Q: What does RPBE give for a (0001)-oriented surface of hexagonal Zr$_{3}$MgC$_{2}$ (P6$_{3}$/mmc, No. 194)?
A: The E$_{ad}$ of H using RPBE is -1.199 eV.